First-principles data

formula, space group, system, experimental value, functional, remark, magnetic moment [Bohr magnetons per atom]
Ca2Co2N3, "C2/m, no. 12", P = 20 GPa, -, PBEsol, -, 0.00
Cr2Ni2C, R-3m, on the lattice of Cr2Rh2C, -, r²SCAN, -, 0.92
K2HfRuO6, "Fm-3m, no. 225", -, -, r²SCAN-L, -, 0.18
Ta4V2FeCo, "P4/mmm, no. 123", -, -, PBEsol, -, 0.04
O'3-NaNiO2, "C2/m, no. 12", (001) in-plane biaxial strain of +1.5%, -, LDA, -, 0.25
TiMn2Pt, P4/mmm, spins up-up-down-down, -, LDA, -, 0.00
Mn2RuAuSb2, "P-4m2, no. 115", +3% [110] uniaxial strain, -, WC, -, 1.18
CoNiAgCu, "Pmm2, no. 25", -, -, LDA, -, 0.50
Hf2VS6, R-3, at 1 GPa, -, rev-vdW-DF2, -, 0.11
Ir5CoAl4, "P4/mmm, no. 123", -, -, BEEF-vdW, -, 0.29
YFeIn, C2/m, at 2 GPa, -, HSE06, doubtful: it relaxed to a cell whose proportions differ from the given one's by over 8%, 0.89
CaMnAl6, "P4/mmm, no. 123", -, -, r²SCAN, -, 0.38
D019 Mn3Ge, -, "[0001] axis strained by +1.5%, remaining dimensions unchanged", "unstrained Mn3Ge (D0_22, I4/mmm): saturation moment per atom = 0.23 μB (298 K, composition Mn3.4Ge)", MS-PBEl, -, 2.50
FeSnPb, "Ima2, no. 46", (100)-layered antiferromagnetic order, -, PBEsol, -, 0.00
MgNi2O5, "Cmcm, no. 63", (110)-layered antiferromagnetic order, -, GAM, -, 0.00
ErSeI, Pmmn, +1% biaxial strain in the (001) plane, -, HSE06+D3(BJ), not the ground state, 1.00
ordered Co2Ge0.5Si0.5, "P4/mmm, no. 123", -, -, MS-B86bl, -, 0.34
MnFe2Co4Pt2, "P3m1, no. 156", (0001) in-plane biaxial strain of -1%, -, HSE06, "doubtful: the cells may be in different spin or electronic states, so their differences needn't come from the stated change", 2.02
ZrFeRh4, F-43m, -, -, PBEsol, -, 0.70
CaCu3O4, "Cmmm, no. 65", -1.5% [010] uniaxial strain, -, r²SCAN+D3(BJ), -, 0.12
Fe5Ir, "Cmmm, no. 65", P = 7.5 GPa, -, r²SCAN, -, 2.40
MoCo5Si4, "P4/mmm, no. 123", -, -, PBEsol, -, 0.23
Sr2MnF6, "Cmce, no. 64", -, -, PBEsol, -, 0.56
FeMnS3, "P21/m, no. 11", -, -, PBEsol, -, 0.67